formula & symmetry & case & method & work function [eV] \\
\hline
Y5GeTe4 (0 0 1) surface & #87 & d_slab = 12.0 Å & HSEsol & 3.0 \\